Computed values

* Pb<sub>7</sub>STe<sub>6</sub> (No. 166), P = 4 GPa: PBEsol volume 29.9 Å3/atom
* CoMn<sub>2</sub>Pt (No. 119): PET-OMat-S (machine-learned potential) volume 12.9 Å3/atom
* Co<sub>2</sub>Ir<sub>12</sub>Ni (No. 87), under biaxial strain of +1.6% in the (001) plane: MACE-MPA-0 (machine-learned potential) volume 14.0 Å3/atom
* Co<sub>4</sub>CuRhTi<sub>2</sub> (No. 123), P = 7.5 GPa: r2SCAN (remark: doubtful) volume 11.8 Å3/atom
* C<sub>8</sub>H<sub>4</sub>P<sub>2</sub> (No. 14): r²SCAN+D3(BJ) (remark: doubtful: it relaxed to a cell whose proportions differ from the given one's by over 8%) volume 14.1 Å3/atom
* L12 Ni<sub>3</sub>Si: PBEsol volume 10.4 Å3/atom
* Ni<sub>5</sub>Pd<sub>2</sub>Zn (No. 139): r2SCAN volume 12.0 Å3/atom
* Al<sub>2</sub>As<sub>3</sub>In<sub>4</sub>N<sub>3</sub> (No. 156), P = 3 GPa: PBEsol volume 18.8 Å3/atom